Computed values

* AsOsZr(101̄0) surface [P6̄2m, No. 189], 22.7-Å-thick slab: DFT (PBEsol) work function 3.79 eV
* BrISc [P2₁/m, No. 11], two-dimensional crystal, layer count 3: DFT (r2SCAN) work function 3.26 eV
* PtSi₂(010) surface [Pnnm, No. 58], 12.0-Å-thick slab: r2SCAN+SOC work function 4.75 eV
* Ti2Nb3N5 [C2/m], (010) surface, 8.6 Å film: r2SCAN+SOC work function 2.76 eV
* La4CuZn [P4/mmm], (110) surface, 7.9 Å film: WC work function 2.12 eV
* CrMoW(112̄0) surface [P3m1, No. 156], 6.5-Å-thick slab: DFT (PBEsol) work function 4.89 eV
* In₅Pt(100) surface [I4/mcm, No. 140], 10.5-Å-thick slab: rev-vdW-DF2 work function 4.23 eV
* BaGe₂Rh₂(101) surface [I4/mmm, No. 139], 11.8-Å-thick slab: r2SCAN+SOC work function 4.13 eV
* BGa₄P₄Sb(112̄0) surface [R3m, No. 160], 5.7-Å-thick slab: DFT (PBEsol) work function 4.69 eV
* Ca₃La₄(101) surface [I4/mmm, No. 139], 11.1-Å-thick slab: r2SCAN+D3(BJ)+SOC work function 2.84 eV
* Y5Bi4S [I4/m], (110) surface, 6.8 Å film: HSEsol work function 3.84 eV
* CoPt2Ni4 [C2/m], (100) surface, 8.4 Å film: HISS (remark: doubtful) work function 4.64 eV